Simulation summary

| Compound | Symmetry | Case | Theory | Remark | Result |
|---|---|---|---|---|---|
| Cr3Rh7 | Amm2, #38 | - | r2SCAN | the magnetic order is undecided | maximum magnetic moment on an individual atom 2.58 μ_B; magnetization 0.11 T; spin polarization ratio at the Fermi energy (absolute value) 2 %; min(E_non-FM) − E_FM -81 meV per magnetic atom |
| Cd2OTe | I-42d, #122 | - | HSE06 | - | mean atomic volume 23.8 Å^3/atom |
| ZnIn2SiN4 | I-42m, #121 | (102) facet | r2SCAN | - | ionisation energy 5.28 eV |
| Ti2V3C5 | C2/m, #12 | - | anisotropic Eliashberg theory in r2SCAN | - | T_c (anisotropic Eliashberg, r2SCAN) 12.4 K |
| VS2Br2 | P-1, #2 | - | r2SCAN+rVV10 | - | crystallographic density D_x 3.92 g/cm3; formation energy with respect to competing phases 26 meV/atom; cohesive energy of the solid 3.63 eV atom⁻¹ |
| Cs2Na2B10O17 | C2/c, #15 | - | r2SCAN | - | net magnetic moment μ 0.00 μB/atom |
| InSiS3 | P-31m, #162 | - | r2SCAN+rVV10 | - | phonon mean free path at 50% cumulative lattice thermal conductivity at 300 K (BTE, r2SCAN) 94.4 nm; four-phonon scattering fraction for heat-carrying modes at 300 K from the Boltzmann transport equation with r2SCAN 6.7 % |
| Nb3Se2S4 | C2/m, #12 | - | r2SCAN+rVV10 | - | mean atomic volume 20.4 Å^3/atom |
| Zr2Se3S | Pm, #6 | (010) facet | r2SCAN+rVV10 | - | surface energy per unit area 0.81 J m-2 |
| Ta4SeS | P4mm, #99 | - | the bands' velocities (r2SCAN, with PBEsol's spin-orbit correction) | - | Drude plasma frequency from r2SCAN, SOC-corrected where applicable 2.34 eV |
| BaSrO2 | R-3m, #166 | - | Boltzmann equation in r2SCAN | - | off-diagonal share of the lattice thermal conductivity at 300 K from r2SCAN Boltzmann transport 5.71 %; maximum-to-minimum directional phonon thermal conductivity ratio at 300 K from the r²SCAN functional 1.02; smallest principal value of the lattice thermal conductivity tensor at 300 K calculated with the r²SCAN functional 3.94 W/(m·K); mode-averaged phonon linewidth normalized by frequency at 300 K with the r2SCAN meta-GGA 4.7 %; Tr(κ_L)/3 at 300 K from DFT (r2SCAN) and the Boltzmann transport equation 3.96 W/(m·K) |
| Ni3Te4 | C2/m, #12 | - | r2SCAN | - | incompressibility 82 GPa |
| In2ZrSe3 | P21/m | - | r2SCAN | - | crystallographic density D_x 5.41 g/cm3; formation energy with respect to competing phases 39 meV/atom; cohesive energy of the solid 3.99 eV atom⁻¹ |
| β-MgMoO4 | C2/m, #12 | - | the Bethe-Salpeter equation for an X-ray absorption spectrum (on r2SCAN's bands) | at one of O's 5 sites | BSE absorption cross-section at the first O K-edge peak 2.09 Mb |
| Nd2Ni2Cd | P4/mbm, #127 | - | r2SCAN | 4f moments left out | net magnetic moment μ 0.00 μB/atom |
| AgIn2AsTe2 | Cc | - | HSE06+D3 | - | E_form -0.26 eV atom⁻¹ |